BN [F-43m], O on N's site next to a vacancy of N, charge +1, spin 1/2, about Cs symmetry, nucleus: B with 4 N at 1.54 to 1.57 Å, 2.3 Å from the atom with the most spin, mean of 2 alike
functional: PBEsol on HSE06 geometries
remark: this charge is never the stable one
¹¹B Fermi contact term A_iso: 16.1 MHz
A_dip(¹¹B) (A∥ = A_iso + 2A_dip): 0.95 MHz
C_Q(¹¹B): 0.21 MHz
atomic spin population (Voronoi partitioning): 0.012 electrons